Computed values

compound	symmetry	method	result
ternary skutterudite Rh2Ge3S3	R-3	a photodiode's simulation (drift-diffusion, with HSE06's gap and AMSET on r2SCAN's bands)	saturation current density 3587.7 A/cm²
Sr2Cu2ZrSe5	C2/m	a photodiode's simulation (drift-diffusion, with HSE06's gap and AMSET on r2SCAN's bands)	saturation current density 1333.1 A/cm²; quantum efficiency at 470 nm 100 %